formula & space group & method & mean atomic volume [Å³ per atom] \\
\hline
tetragonal Au4Be3 & No. 123 & r²SCAN & 14.0 \\